DFT-PBEsol predicts that FePtCdPb in P4mm has a density of electronic states g(E) within roughly 0.2 eV on either side of the Fermi level of 1.020 states/eV per atom, a mean Fermi velocity ⟨v_F⟩ of 2.618 10⁵ m/s, a spin polarization near E_F of -69.00 % and a maximum atom-resolved spin moment of 2.676 μ_B.

DFT-PBE gives LaTaO₄ (lanthanum tantalate) in P-4m2 a heat of formation of -2.87 eV per atom.

DFT-PBE predicts that rutile WO2 in P42/mnm has a calculated density of 10.63 g cm⁻³, a mean nearest-neighbor separation of 1.980 Å, an a-axis length of 4.995 Å, a lattice parameter c of 2.701 Å and a mean distance between the tungsten site and the 6 closest atoms of 2.032 Å. Experiment gives WO2 (MoO2 type, monoclinic, P21/c) a density of 10.82 g/cm³ (X-ray).

DFT-HSE06 gives 2H delafossite cuprous aluminate (biaxial ε_∥ = -1%, (0001) plane) a theoretical energy band gap of 3.53 eV.

PBE+D3(BJ) gives Hf₂TaS₅Se in Cm (biaxial ε_∥ = +1.5%, (001) plane) a density of electronic states g(E) within roughly 0.2 eV on either side of the Fermi level of 0.305 states/eV per atom, a strain-induced change in total energy of 2.860 meV per atom and a mean in-plane stress σ_∥ (positive = tensile) of 1.477 GPa.

HSE03 predicts that LaAlO₃ (LAO) in P3m1 has a theoretical lowest direct band-gap energy E_dir of 3.708 eV. Measurements on LaAlO3 (perovskite, R-3c) find a band gap of 5.6 eV.

WC gives BiNbSi₂ in P6₃mc a density of electronic states g(E) within roughly 0.2 eV on either side of the Fermi level of 0.480 states/eV per atom.

PET-OMAD-S (machine-learned potential) gives Sn₉Si in R3m a compression modulus of 42 GPa.

DFT-PBE gives SnSi2 in P6/mmm a Fermi-level density of states of 0.601 states/eV per atom and an E − E(C2/m) of 320.7 meV per atom.

DFT-PBEsol predicts that Hf2V3N5 in R-3m (-0.8% biaxial strain in the (0001) plane) has a volume of 9.5 Å³/atom.

r²SCAN+rVV10 predicts that WNbSi₄ in P4/mmm has a heat of formation of -0.39 eV per atom.

DFT-HSE06 gives a sheet of GeSb2S4 a theoretical lowest direct band-gap energy E_dir of 0.637 eV.

CHGNet 0.3.0 (machine-learned potential) gives L12 Pt3Pb in Pm-3m an aggregate compressional wave velocity V_P of 3.349 km/s, a transverse sound velocity v_t of the polycrystalline aggregate of 1.063 km/s and a Debye temperature derived from elastic moduli of 138.5 K.

PET-MAD-S 1.6+D3(BJ) (machine-learned potential) gives In₂PAs in P-4m2 (under biaxial strain of +2.4% in the (001) plane, other dimensions fixed) a softest optical mode frequency at q = 0 (negative if unstable) of 65.22 cm⁻¹.

SCAN gives Li₂PdSb in F-43m a volume of 15.6 Å³/atom.

DFT-PBEsol predicts that AgCuIn₄ in I422 (under biaxial strain of -3% in the (110) plane, other dimensions fixed) (remark: doubtful) has a strain-induced change in total energy of 20.19 meV per atom.

DFT-r2SCAN predicts that FeSi-type RhSn (uniaxial strain ε = +1% along [110]) has a strain-induced change in total energy of 0.820 meV per atom and an axial stress under uniaxial loading (tensile positive) of 1.612 GPa.

DFT-PBEsol gives GdO (gadolinium monoxide) in R3m a theoretical energy band gap of 0.00 eV.

HSE06@PBE gives HfSi₂N₄ in Pm a theoretical lowest direct band-gap energy E_dir of 3.630 eV.

DFT-PBE predicts that TiNbSiGe in Pmm2 (biaxial ε_∥ = -2%, (001) plane) has a density of electronic states g(E) within roughly 0.2 eV on either side of the Fermi level of 0.548 states/eV per atom, a strain-induced change in total energy of 13.68 meV per atom and a mean in-plane stress σ_∥ (positive = tensile) of -6.919 GPa.

MACE-MPA-0 (machine-learned potential) gives alpha-ScHO₂ in Pnma a heat of formation of -2.78 eV per atom. In experiments on ScHO2 (orthorhombic), the formation enthalpy is -1093.3 kJ/mol (298 K).

DFT-r2SCAN gives PbZnSe₂ in P3m1 (under 1 GPa) a theoretical lowest direct band-gap energy E_dir of 1.671 eV.

PBE+D3 gives Ba₂CaAs₂ in Cmc2₁ (biaxial ε_∥ = +2.4%, (001) plane) a theoretical lowest direct band-gap energy E_dir of 1.103 eV.

DFT-PBEsol predicts that LiH2OCl in Cmcm (remark: doubtful) has a hole effective mass (harmonic mean over directions) of 1.341 m₀.

DFT (LDA) predicts that trigonal selenium in P3₂21 (under +4.5% shear between [1-100] and [0001]) has a strain-induced change in total energy of 6.453 meV per atom and a τ of 1.910 GPa.

DFT-PBEsol predicts that ScZn₃B in Pm-3m has a softest optical mode frequency at q = 0 (negative if unstable) of -139.6 cm⁻¹.

DFT-r2SCAN gives GeSi₂ in Imma a volume of 20.9 Å³/atom.

bond-order (force field) predicts that CdZnTe2 in P3m1 (-1.6% biaxial strain in the (0001) plane) has a softest optical mode frequency at q = 0 (negative if unstable) of 61.50 cm⁻¹.

DFT-PBEsol gives willemite-II silicon nitride (under 8 GPa) an a-axis length of 6.395 Å, a calculated density of 3.563 g cm⁻³, a mean nearest-neighbor separation of 1.732 Å, a minimum distance from N to its nearest neighbors of 1.732 Å, a maximum first-shell bond length around nitrogen of 1.732 Å and a relative change in volume ΔV/V_0 of -2.873 %. In the lab, Si3N4 (β, P63/m) at ambient pressure shows a density of 3.2 g/cm³.

WC predicts that InLiO in P4/mmm has a density of electronic states g(E) within roughly 0.2 eV on either side of the Fermi level of 0.152 states/eV per atom.

DFT-PBE predicts that Cr₂HfZrN₄ in Cmmm (biaxial ε_∥ = -3%, (001) plane) has an a-axis length of 6.080 Å, a lattice parameter b of 8.513 Å, a lattice parameter c of 3.186 Å, a calculated density of 8.655 g cm⁻³, a mean nearest-neighbor separation of 2.125 Å and a minimum distance from Zr to its nearest neighbors of 2.141 Å.

DFT-PBEsol gives Sr2HfPbO6 in P4/m a volume of 14.1 Å³/atom.